First-principles data

| compound | space group | system | method | remark | result |
|---|---|---|---|---|---|
| YScN₂ | P4/mmm | - | r²SCAN | - | G_Hill 142.8 GPa; polycrystalline Young's modulus (Hill) 341.0 GPa; elastic constant C11 376.8 GPa; elastic constant C12 83.89 GPa; elastic constant C13 95.11 GPa |
| ScMn2AlAs | I4mm | spins alternating (110) planes | PBEsol | - | electronic density of states near the Fermi level (within about 0.4 eV) 0.926 states/eV per atom; max. atomic spin moment m_s 2.103 μB; energy difference ΔE with respect to the ferromagnetically initialised state 119.2 meV per Mn atom |
| Pb₂SnTiO₆ | Amm2 | -1% biaxial strain parallel to (001) | PBEsol | - | maximum first-shell bond length around titanium 2.376 angstrom; out-of-plane strain normal to (001) 1.876 % |
| LiInCl₄ | R-3m | at 4 GPa | PBEsol | without LO-TO splitting | highest optical phonon frequency at Γ 358 cm⁻¹ |
| MoVS₂Se₂ | P-6m2 | -1.5% biaxial strain parallel to (0001) | LDA | - | calculated VBM–CBM gap 0.00 eV |
| AgNO₂ | Imm2 | +2.4% [100] uniaxial strain, lateral dimensions fixed | LDA | - | electron effective mass 1.41 m₀ |
| SnZr2MoS8 | P3m1 | - | PBE+D3(BJ) | - | electronic density of states near the Fermi level (within about 0.4 eV) 0.249 states/eV per atom |
| PbSi₂C₃ | Imm2 | - | PBEsol | - | harmonic mean of the directional hole effective masses 0.761 m₀ |